orthorhombic ordered BaAcO₂I₀.₅Br₀.₅ in Amm2; PBEsol; mean electron effective mass 0.37 m_e